{"formula": "SrMg8Al4", "sg": "I4/mmm", "xc": "r²SCAN", "interband ε2 (3 eV)": 7.3, "interband ε2 (5 eV)": 1.7}